First-principles data

Task: estimate the PET-MAD (on structures that it relaxed, not DFT) result for orthorhombic CoRuP(210) (space group #62).
Answer: dissociative adsorption barrier of gas-phase H2O (MLIP, on MLIP-relaxed structures) 0.27 eV and H2O dissociation barrier from the adsorbed state, with energies and relaxed structures from a machine-learned interatomic potential 0.85 eV